First-principles data

Task: estimate the PET-MAD-S 1.6 (machine-learned potential) result for K₅ClI₄ [Immm, no. 71].
Answer: shear modulus (Hill average) 7.49 GPa, Young's modulus (Hill average) 18.78 GPa, Poisson's ratio (Hill average) 0.254, longitudinal speed of sound in a polycrystal 2.773 km/s, transverse speed of sound in a polycrystal 1.591 km/s and elastic Debye temperature 152.0 K